Crystal; Symmetry; System; Functional; Remark; Result
Cu2SnTe3; No. 8; -; DFT-r2SCAN; -; density of electronic states g(E) within roughly 0.4 eV on either side of the Fermi level 0.172 states/eV per atom
Ti5WGe2Si2; No. 65; (100) surface, 5.3 Å thick film; r2SCAN+SOC; -; vacuum work function 3.88 eV
Ag2InSbSe4; No. 39; -; DFT-PBEsol; -; cell volume per atom 27.5 A^3/atom
ScAuAgGa; -; (110) film, thickness ≈ 9 Å, Zn substituted for the outermost Ag; DFT-PBEsol; -; "mean distance to the closest neighbouring atom 2.714 Å; separation of the outermost nuclei along the surface normal 7.875 Å; distance from a substituted site to the nearest host atom in the film 2.681 Å"
V3WIr4; Imm2; -; PET-OMat-S (machine-learned potential); -; cell volume per atom 14.3 A^3/atom
Mg4Ag5Zn; No. 123; -; DFT-r2SCAN; -; density of electronic states g(E) within roughly 0.2 eV on either side of the Fermi level 0.248 states/eV per atom
TaRu2Ge; -; (100) film, about 8 Å thick, orientation given in the ordered crystal's axes, with iron in place of the outermost ruthenium; DFT-PBEsol; -; "mean distance to the closest neighbouring atom 2.546 Å; separation of the outermost nuclei along the surface normal 6.159 Å; distance from a substituted site to the nearest host atom in the film 2.483 Å"
K3WS4; No. 217; neutral missing tungsten atom (VW), 32-atom host supercell; DFT-PBEsol; doubtful: the average over energy may be far from the value at the Fermi level itself, and can even change the other way; density of electronic states g(E) within roughly 0.4 eV on either side of the Fermi level 0.439 states/eV per atom
CuMnBiSe3; No. 11; (010) surface, 5.9 Å thick film; DFT-r2SCAN; not the ground state; electron affinity χ 4.43 eV
Cu2Sb-type MnAlGe; No. 129; chromium-on-manganese substitution (CrMn), 1 of 8 replaced; DFT-r2SCAN; -; substitutional energy 0.18 eV
TiSn4Se10; No. 164; neutral missing selenium atom (VSe) (site 5 of 5), 45-atom host supercell; DFT (LDA); -; computed HOMO-LUMO gap 0.063 eV
La5Ag3; P4/mmm; Hf substituting for La (next to 8 Ag and 6 La), 1 in 20; OFR2; -; density of electronic states g(E) within roughly 0.4 eV on either side of the Fermi level 1.223 states/eV per atom
LaYRuPd; F-43m; -; r2SCAN+rVV10; -; density of electronic states g(E) within roughly 0.4 eV on either side of the Fermi level 0.507 states/eV per atom
V7Ni; No. 229; -; DFT-r2SCAN; -; unit-cell parameter a 5.891 Å
high-pressure UO3; -; (100) surface, 7.8 Å thick film; N12; doubtful: it includes the strain energy of another functional's geometry; surface energy 0.48 J/m^2
LaY3Ag2; No. 123; -; DFT-r2SCAN; -; "density of electronic states g(E) within roughly 0.4 eV on either side of the Fermi level 1.046 states/eV per atom; isotropic shear modulus μ (Hill approximation) 23.29 GPa; Young's modulus E in the Hill approximation 60.04 GPa; elastic constant C11 78.10 GPa; elastic constant C12 35.75 GPa; elastic constant C13 34.75 GPa"